Calculated properties

[DFT-r2SCAN] CoSb2-type IrN₂, Ag_Ir center, 1 in 16 (remark: doubtful): substitutional energy = 3.26 eV
[r2SCAN+SOC] strontium ruthenium iridium silicide SrRuIrSi₂ in I4̄m2, Ag_Ru center, 1 in 5: substitutional energy = 1.77 eV
[DFT-r2SCAN] Au3Cu in Pm-3m, Hf substituting for Au, 1 in 24: substitutional energy = -1.17 eV
[r2SCAN+SOC] palladium tin silicide Pd₅SnSi in P4/mmm, Al_Si center, 1 in 4 (remark: doubtful: it includes the strain energy of another functional's geometry): substitutional energy = 0.26 eV
[DFT-PBEsol] K2NiF4-type Sr₂RuO₄, Rh_Ru center, 1 in 5 (remark: doubtful: the cells may be in different spin or electronic states, so their differences needn't come from the stated change): substitutional energy = 0.86 eV
[DFT (LDA)] ordered In₀.₂₅Ga₀.₂₅Al₀.₅P in P222₁, Si_P center (next to 4 Al), 1 in 16 (remark: doubtful: it includes the strain energy of another functional's geometry): substitutional energy = 2.46 eV
[PET-OMAD-S (machine-learned potential)] Ta8Ag in I4/mmm, In substituting for Ag, 1 in 5: substitutional energy = -0.39 eV
[DFT-r2SCAN] Mg-Ni compound MgNi₃ in C2/m, In_Mg center (20-fold site), 1 in 9: substitutional energy = 0.35 eV